First-principles data

Formula  Space group  Functional  Bulk modulus [GPa]
BaHgSn  P6_3mc  r2SCAN+rVV10  37